{"compound": "gaseous WCl5(SH)", "system": "name: pentachloro(sulfanyl)tungsten", "method": "ωB97X-D3(BJ)", "widest angle at tungsten between W–Cl and W–S bonds [deg]": 172}